DFT results

r2SCAN+rVV10 gives K2AuBi (space group No. 63) a mean Bader atomic volume of potassium of 24.1 Å^3, a mean Bader atomic volume of gold of 37.7 Å^3 and a mean Bader atomic volume of bismuth of 51.0 Å^3.
r2SCAN predicts that YPdCuZn (space group No. 160) has a mean Bader atomic volume of yttrium of 15.8 Å^3, a mean Bader atomic volume of palladium of 23.1 Å^3, a mean Bader atomic volume of copper of 17.7 Å^3 and a mean Bader atomic volume of zinc of 15.6 Å^3.
r2SCAN predicts that MgCu4Bi (space group No. 216) has a mean Bader atomic volume of magnesium of 6.2 Å^3, a mean Bader atomic volume of copper of 15.0 Å^3 and a mean Bader atomic volume of bismuth of 25.6 Å^3.
r2SCAN gives NaCuCd2F8 (space group No. 65) a mean Bader atomic volume of sodium of 8.4 Å^3, a mean Bader atomic volume of copper of 7.1 Å^3, a mean Bader atomic volume of cadmium of 14.5 Å^3 and a mean Bader atomic volume of fluorine of 15.0 Å^3.